Computed values

Crystal & Space group & Theory & Result \\
\hline
Ti3Pt4Bi2Sb2 & I-42m & r2SCAN meta-GGA & shear modulus 44.9 GPa; Young's modulus 120 GPa; Poisson ratio 0.34; density 10.8 g/cm³; hydrostatic bulk modulus 124 GPa; universal anisotropy index 0.27 \\
Hf$_{3}$Ta$_{2}$Ge$_{3}$ & P6$_{3}$/mcm & r2SCAN meta-GGA & bulk modulus 163 GPa \\
Sc$_{6}$RhSn$_{2}$ & P$\bar{6}$2m & r2SCAN meta-GGA & field gradient Vzz (Rh) 15.2 ×10²¹ V/m²; field gradient's asymmetry (Rh) 0.00; field gradient Vzz (Sn) 16.5 ×10²¹ V/m²; field gradient's asymmetry (Sn) 0.00 \\
LaNi$_{2}$Al$_{10}$ & Cmcm & r2SCAN meta-GGA & reflectance (450 nm) 63 %; reflectance (550 nm) 66 %; reflectance (633 nm) 67 %; reflectance (650 nm) 67 % \\
YMgCu$_{2}$Ga$_{2}$ & P$\bar{3}$m1 & r2SCAN meta-GGA & nearest neighbours (Cu–Ga) 2.44 Å; nearest neighbours (Mg–Cu) 2.77 Å; nearest neighbours (Y–Ga) 3.09 Å \\
Ca$_{5}$Pt$_{3}$ & P6$_{3}$/mcm & r2SCAN meta-GGA & width of hyperbolic range 0.00 eV; mean interband ε2 from 800 to 2500 nm 33 \\
Ag$_{2}$AuSbSe$_{4}$ & I$\bar{4}$ & r²SCAN+rVV10 & mean Bader basin volume (Ag) 23.6 Å³; mean Bader basin volume (Au) 27.0 Å³; mean Bader basin volume (Sb) 24.1 Å³; mean Bader basin volume (Se) 29.3 Å³ \\
Nb$_{3}$Ni$_{2}$Si & Fd$\bar{3}$m & r2SCAN meta-GGA & formation energy -0.4 eV per atom \\
Sc2HfPd & P4/mmm & r2SCAN meta-GGA & reflectance (450 nm) 50 %; reflectance (550 nm) 50 %; reflectance (633 nm) 63 %; reflectance (650 nm) 64 % \\
Hf$_{2}$Ni$_{2}$Ir$_{2}$ZnAl & P$\bar{4}$m2 & r2SCAN meta-GGA & formation energy -0.7 eV per atom \\
Bi$_{2}$NiCrO$_{6}$ & P2$_{1}$/c & r²SCAN+U & sizes of spin moments (with spin-orbit coupling, Ni) 1.66 μB; sizes of spin moments (with spin-orbit coupling, Cr) 2.18 μB; net spin moment (with spin-orbit coupling) 3.99 μB per formula unit \\
Rh$_{4}$Ir$_{3}$Zn & C2/m & r2SCAN meta-GGA & elastic constant (C46) 0.6 GPa \\
Zr$_{5}$NiSb$_{9}$ & P4/n & r2SCAN meta-GGA & states at the Fermi level per eV per atom of its element (Zr 4d) 0.61; states at the Fermi level per eV per atom of its element (Ni 3d) 0.51; states at the Fermi level per eV per atom of its element (Sb 5s) 0.018; states at the Fermi level per eV per atom of its element (Sb 5p) 0.19 \\
K$_{4}$Zn$_{2}$SnSi & Amm2 & r2SCAN meta-GGA & distance to the next valence band 0.69 eV \\
ScTiSb & P4/nmm & r2SCAN meta-GGA & sizes of spin moments (with spin-orbit coupling, Ti) 0.67 μB \\
LiCrSnS$_{4}$ & Imma & r2SCAN meta-GGA & electron mass (along c) 0.41 m_e; electron mass (along a) 0.50 m_e; electron mass (along b) 0.62 m_e \\
InGaI$_{2}$ & R$\bar{3}$m & HSE06 hybrid DFT & calculated band gap 1.6 eV \\
LaCu4Zn8 & I4/mmm & r2SCAN meta-GGA & colour CIELAB (L*) 85; colour CIELAB (a*) -2; colour CIELAB (b*) 2; colour CIELAB (C*) 2 \\
filled skutterudite Ru4PrSb12 & - & r2SCAN meta-GGA & states at the Fermi level per eV per atom of its element (Pr 5d) 0.18; states at the Fermi level per eV per atom of its element (Ru 4d) 0.53; states at the Fermi level per eV per atom of its element (Sb 5s) 0.012; states at the Fermi level per eV per atom of its element (Sb 5p) 0.46 \\
SrMgCuZn$_{2}$ & Imm2 & r2SCAN meta-GGA & bulk modulus 50 GPa \\
PtAl$_{2}$ & Pnma & r2SCAN meta-GGA & interband ε2 (3 eV) 13; interband ε2 (5 eV) 9.0 \\
MnSc$_{2}$VO$_{6}$ & P1 & r²SCAN+U & elastic constant (C11) 310 GPa; elastic constant (C12) 154 GPa; elastic constant (C13) 109 GPa; elastic constant (C22) 282 GPa; elastic constant (C23) 106 GPa; elastic constant (C33) 242 GPa \\
Ti$_{4}$GaAl$_{3}$ & Pmmm & r2SCAN meta-GGA & elastic constant (C44) 121 GPa; elastic constant (C55) 82.7 GPa; elastic constant (C66) 123 GPa \\
Sc$_{4}$GaAsTe$_{2}$ & P2/m & r2SCAN meta-GGA & formation energy -1.2 eV per atom \\